DFT results

crystal  symmetry  case  functional  remark  result
amorphous InGaZnO_x (In/Ga/Zn molar ratio 2/2/1)  -  Ga atom (bonded to 4 O; 3.08 Å from the defect) at interstitial H (charge -1; as a hydroxyl; nearest metals Ga at 2.6 Å, In at 2.6 Å, Ga at 2.6 Å, In at 2.7 Å and Ga at 3.1 Å)  r2SCAN  such values missed their lab check; a learned potential made the glass; it may ionize in a larger cell; metals trap two of the electrons, and in HSE06 such forms are almost never as stable as charge +1  C_Q (e²qQ/h) of ⁷¹Ga -8.1 MHz; quadrupole asymmetry parameter η 0.54
cubic TaC  Fm-3m  random distribution of N on the C sublattice, C-site fraction 12%, overall site fraction 5.8/100  PBEsol  -  minimum interatomic distance r_min for N-N pairs 3.01 Å; shortest N–C distance 3.06 Å; shortest N–Ta distance 2.18 Å; minimum interatomic distance r_min for C-C pairs 3.11 Å; shortest C–Ta distance 2.14 Å; minimum interatomic distance r_min for Ta-Ta pairs 3.02 Å
wet-etch step in which aqueous H2O2 breaks the Al-O bond of the Al2O3 cluster model AlF2(H2O)-OAl(OH)2(H2O) while keeping its own O-O bond  -  3 additional explicit water molecules, 1 M etchant, pathway in which the metal first binds the incoming group  PBE0-D3(BJ)/SMD//B3LYP-D4  this method missed its lab check; includes the metal's uptake of water; the metal may hold too few waters; forms with a further bridge, which can be much lower, were left out  free energy of the product complex with respect to the isolated reactants at 25 °C 1.0 kJ/mol
c-In2O3  -  V_O–V_O center, M_tot = 1 μ_B at q = +3, M_tot = 0 μ_B at q = +2, metastable state at q = +3  DD-r2SCAN  one charge is never the lowest (negative U); the pair isn't bound at some charges; such values missed their lab check  vertical emission energy for recombination of a conduction band electron with the defect in charge state +3 1.05 eV; vertical absorption energy for exciting an electron from the defect at charge +2 to the conduction band 2.48 eV
amorphous Ga-Zn oxide (Ga:Zn = 5:1)  -  O atom (bonded to 3 Ga at 1.83 to 1.97 Å), defect-free, quenched sample 1  HSE06 on r2SCAN geometries  such values missed their lab check; a learned potential made the glass  ¹⁷O quadrupole coupling C_Q (eQV_zz/h) 3.55 MHz
Si2H6/NiSi2(111) (Si-terminated)  -  -  rev-vdW-DF2  this method missed its lab check  surface binding energy of the adsorbate, Eb (negative if bound) -0.36 eV; formation energy (reference species: SiH4(g), H2(g)) -0.25 eV
the 180° domain wall on (21-30) in wurtzite ZnSe  -  an IDB* with a kink every 2½ cells, whose step moves those kinks, at +3% biaxial strain across the polar axis  r2SCAN+rVV10  -  lav(Zn), domain interior 2.479 Å; average bond length of Zn at the domain wall 2.482 Å; mean zinc bond length at the transition state of the moving domain wall 2.476 Å
amorphous InGaZnO4  -  O atom (bonded to 1 In and 2 Ga at 1.91 to 2.28 Å), defect-free, quenched sample 8  r2SCAN with semicore states  such values missed their lab check; a learned potential made the glass  ¹⁷O quadrupole coupling C_Q (eQV_zz/h) -4.29 MHz
SiO2 (amorphous) on Ga2O3(001) (β phase)  -  Ga atom (bonded to 4 O at 1.81 to 1.85 Å; 4.5 Å into the β-Ga2O3 from the interface) in a stack  HSE06 ΔSCF  atoms' shifts narrowly missed their lab check; one small model of the interface  Ga 2p BE shift vs. the mean BE inside β-Ga2O3 -0.28 eV
wurtzite GaN with Li on 12.5% of the cation sites and Hf on 25% of the cation sites  -  stress-free, one quasi-random Ga30Hf12Li6N48 cell, single domain  r2SCAN  the same calculation in r2SCAN+rVV10 missed its lab check  d33 25.7 pm/V; d31 -8.5 pm/V; d15 -2.3 pm/V; d33,f (clamped film, along c) 14.88 pm/V
supported Cu_4 cluster on Mo(110) with a half-monolayer (2×1) adlayer of O in 3-fold hollows  -  putative global minimum, unreacted with the surface  RPBE  the same calculation in r2SCAN+rVV10 missed its lab check; a larger cell may hold a lower, longer shape; rests on an intact structure that is metastable against reacting with the surface  fragmentation energy into adsorbed clusters of 2 and 2 atoms 0.05 eV
orthorhombic Ru2Si  Pnma  Ru_i  RPBE  the same calculation in r2SCAN missed its lab check on diffusion in compounds; its lowest form is Ru on Si's site plus Si interstitial  b-axis migration barrier 0.99 eV; activation energy Q for diffusion ∥ b, defect formation energy plus migration barrier, stoichiometric compound at 300 °C 4.29 eV; diffusion barrier along [010] with the lowest metastable state along the pathway as the energy zero 0.33 eV; migration energy Em (∥ c) 0.99 eV; c-axis diffusion activation energy Q, E_f + Em, stoichiometric composition at 300 °C 4.29 eV; migration barrier along the c axis relative to the lowest metastable state on the path 0.33 eV